Computed values

TiNiPd$_2$ (space group P4/mmm); r²SCAN; bulk modulus B$_0$ 202 GPa